Simulation summary

Task: estimate the LDA on r2SCAN+rVV10 geometries result for a freestanding (101)-oriented tetragonal HfO2 (P42/nmc) thin film with a thickness of 6 cation layers (indexed on a 3.6 × 3.6 × 5.2 Å cell, 1×2 cell, bare, doped with 2 Al for Hf and 1 O vacancy per 89 Å² cell, dopants in the second cation layer) (remark: not checked against measurements; the doped film is only metastable).
Answer: solution energy (taking up corundum and giving off monoclinic HfO2) 0.445 eV per Al and change on doping in the vacuum-level step (face near the dopants minus far face) -0.73 eV